SevenNet-l3i5 (machine-learned potential) run on α-quartz SiO2 (space group P3121), O-site N (N_{O}), 1 of 18 replaced finished: substitutional energy = 5.43 eV
SevenNet-0 (machine-learned potential) run on NiAs-type CrSb, (11-20) surface plane, 6.0 Å thin film finished: surface formation energy = 0.96 J/m^2
rVV10 run on orthorhombic PdS2 (space group Pbca), Cl substituting for S, 1 in 16 finished: DOS near EF (about ±0.4 eV) = 0.258 states/eV per atom
DFT-PBEsol run on Ga3AlN4 (space group Pm-3m) finished: ρ = 6.628 g/cm³, average nearest-neighbor distance = 2.092 Å, lattice constant a = 4.183 Å, average distance from Al to its 6 nearest neighbors = 2.092 Å, average distance from Ga to its 6 nearest neighbors = 2.092 Å